Simulation summary

* 3C-SiC, C-site Cd, defect density 1e20 cm-3, +1 charge state, 3 unpaired spins, electron-phonon scattering not included: r²SCAN + T-matrix and Boltzmann transport (remark: this method missed its lab check on dopants that give free carriers; the defect's scattering is probably a little low; leaves out scattering by the defect's spin or reorientation) average rate of phonon scattering by defects at 2 THz from bond-stiffness changes alone 0.25 ns⁻¹, average rate of phonon scattering by defects at 3 THz from bond-stiffness changes alone 1.5 ns⁻¹, average rate of phonon scattering by defects at 4 THz from bond-stiffness changes alone 10 ns⁻¹, average rate of phonon scattering by defects at 6 THz from bond-stiffness changes alone 89 ns⁻¹, average rate of phonon scattering by defects at 8 THz from bond-stiffness changes alone 140 ns⁻¹, average rate of phonon scattering by defects at 12 THz from bond-stiffness changes alone 130 ns⁻¹
* freestanding anatase (I41/amd) TiO2 (112) slab with 6 cation layers, 1 O_ads (peroxide)/29 Å² on each face: LDA on r²SCAN+rVV10 geometries (remark: not checked against measurements) E_surf (mean of both faces, relative to the crystal and free O2 at 0 K) 1.05 J/m^2, chemisorption energy per O from O2 as a peroxo species on the bare film (negative when favoured) -0.068 eV, absolute electrostatic potential energy difference between the vacuum regions on either side of the slab 0.01 eV
* bare ruthenium(0001), reaction HfCp(OMe)3 → Hf(C5H5)(OMe)2* + OMe* (HfCp(OMe)3 = (cyclopentadienyl)trimethoxohafnium) at a full inhibitor layer of acetic acid (bound by AcOH → C2H3O2* + ½ H2; 7.6 per nm²), less one molecule per cell,, A = 1.57 nm², P = 10 Pa: transition-state theory on rev-vdW-DF2//r²SCAN+rVV10 (remark: not checked against measurements; a product has no bond to the surface, and might desorb; an unconfirmed saddle; the inhibitors move aside, over an unknown barrier; the product can fall back, so it assumes a further step that takes 1 s; with estimated vibrations) base-10 logarithm of the per-site net rate in s⁻¹ at 150 °C, assuming no competing reactions -22.7, base-10 logarithm of the per-site net rate in s⁻¹ at 250 °C, assuming no competing reactions -19.4, base-10 logarithm of the per-site net rate in s⁻¹ at 350 °C, assuming no competing reactions -17.2
* quartz (SiO2) in P3221, No. 154, P–O defect pair (P_Si–O_i), charge 0, spin 1/2, about C2 symmetry, nucleus: Si with 4 O at 1.60 to 1.64 Å, 4.04 Å from the atom with the most spin, mean of 2 alike: PBEsol on HSE06 geometries (remark: the isotropic part lacks core polarization) ²⁹Si Fermi contact term 0.28 MHz, ²⁹Si dipolar hyperfine coupling T (A∥ = a_iso + 2T) -0.24 MHz
* Si(100)-(2×1):Cl with Cl–Si–Si–Cl dimers, Al atom (in CH3AlCl; bonded to C and Cl, and to Cl of the surface) of reacted AlMe2Cl (split into CH3AlCl2 (with Cl from the slab, with no bond to the surface) and CH3 (on Si)), adsorption density 0.85 nm⁻²: r²SCAN ΔSCF on r²SCAN+rVV10 geometries (remark: not checked against measurements; other products may be lower) Al 2p3/2 core-level shift with respect to Al bound to 2 C and Cl in gaseous dimethylaluminum chloride -0.16 eV, initial-state part of the Al 2p3/2 shift (relative to Al bonded to 2 C and Cl in gaseous AlMe2Cl) 1.11 eV, final-state (screening) part of the Al 2p3/2 shift (relative to Al bonded to 2 C and Cl in gaseous AlMe2Cl) -1.27 eV
* the gas-phase dissociative electron attachment e⁻ + ZnCl(OiPr) → ZnCl + OiPr⁻: PBE0-D3(BJ)//ωB97X-D3(BJ) (remark: not checked against measurements) thermochemical reaction threshold ΔE(0 K) 1.78 eV
* bulk ZnO (P63mc) in which titanium occupies 2.78% of the zinc positions (impurity density 1.2×10²¹ cm⁻³), neutral dopants in a periodic supercell, undoped r2SCAN lattice parameters, without SOC: HSE06 on r²SCAN geometries (remark: this method missed its lab check) Fermi level relative to the valence band maximum 3.980 eV, blue shift of the absorption edge 1.678 eV, electron optical effective mass 0.535 m_0, bare plasma frequency ωp 2.46 eV
* rutile TiO2 codoped with 4 In_Ti and 4 Ta_Ti per 8 f.u., most stable configuration found, cell and ions fully relaxed, P-421m symmetry: LDA (remark: not checked against measurements) calculated electronic band gap 2.51 eV
* w-AlN(0001) capacitor (Mo(110) electrodes, shorted, V = 0), 8 cation planes thick, bcc Mo strained to fit the film, abrupt single-domain model, polarized from bottom to top, with one N moved from the film's outermost layer into the electrode at the bottom interface, one per 42 Å², neutral cell, planes counted from the interface that the polarization points away from: r²SCAN+rVV10 (remark: not checked against measurements) band shift due to the defect at cation plane 1, relative to EF -0.22 eV, band shift due to the defect at cation plane 2, relative to EF -0.05 eV, band shift due to the defect at cation plane 3, relative to EF -0.03 eV, band shift due to the defect at cation plane 4, relative to EF -0.03 eV, band shift due to the defect at cation plane 5, relative to EF -0.03 eV, band shift due to the defect at cation plane 6, relative to EF -0.03 eV
* IrH(PF3)4 adsorbed on the Ir(111) surface precovered with 5.0 × 10^14 O atoms/cm², A = 1.61 nm²: r²SCAN+rVV10//rev-vdW-DF2 (remark: the same calculation in rev-vdW-DF2 missed its lab check on clean surfaces) adsorption energy, with more negative values meaning stronger binding -0.98 eV
* bare copper(111), reaction Ru(EtCp)2 → Ru(EtCp)* + EtCp* (Ru(EtCp)2 = bis(ethylcyclopentadienyl)ruthenium) at a full inhibitor layer of butylamine (bound by BuNH2 → C4H10N* + ½ H2; 6.1 per nm²), supercell area of 1.48 nm²: optB88-vdW//r²SCAN+rVV10 (remark: not checked against measurements; a surface atom is drawn up, over an unknown barrier; from a constrained structure, not a true saddle; its electronic state is in doubt) transition-state energy relative to the separated reactants 3.58 eV, activation barrier relative to the adsorbed state 4.13 eV, ETS(inhibited) − ETS(uninhibited), each at its best site 3.81 eV
* gas-phase ion-pair formation e⁻ + Ni(dmap) → Ni⁻ + dmap⁺ (rearranged) + e⁻, dmap: 1-dimethylamino-2-propoxo: r²SCAN-D4//ωB97X-D3(BJ) (remark: not checked against measurements; the double hybrid and the other functionals disagree) thermochemical reaction threshold ΔE(0 K) 7.72 eV